DFT results

1. As1 La4 S2 Sn1 in P2/m, #10, Si-for-As substitution, 1-in-4 replacement: PBEsol substitution energy 2.01 eV
2. Pd1 Ti2, thin (101)-oriented layer, ca. 12 Å thick: WC work function 2.79 eV
3. Br1 Cs2 F2 I3 Ru1 in Fmm2, #42: SevenNet-0 (machine-learned potential) (remark: doubtful: it relaxed to a cell whose proportions differ from the given one's by over 8%) highest zone-centre vibration of the computed cell 512.0 cm⁻¹, energy of mixing from Cs2RuF2Br4 and Cs2RuF2I4 in the I4/mmm structure -2.041 meV/atom
4. Al1 Pt2 Y1 in R-3m, #166: HSE06 (remark: doubtful: it includes the strain energy of another functional's geometry) energy of formation -1.27 eV per atom